[GAM] ordered AgGaS0.5Se1.5 in C2, (100) surface plane, 5.4-Å-thick slab: electron affinity = 4.35 eV
[HSE06] In2IrCa in Cmcm, (010) surface plane, 10.4-Å-thick slab: work function = 2.70 eV
[vdW-DF2] HfTi2Ge2 in P4/mbm, neutral C interstitial, 30-atom cell, from the pure elements (remark: doubtful: it includes the strain energy of another functional's geometry): defect formation energy = 0.12 eV
[PBEsol] ilmenite-type TiNiO3, Ni-site Sn, 25% Sn doping (remark: not the ground state; doubtful): calculated widest gap near the Fermi level = 0.333 eV